{"formula": "MgS", "sg": "R3m", "case": "(112̄0) surface, MgS termination above MgS", "xc": "DFT (r2SCAN)", "surface formation energy [J/m²]": 0.7}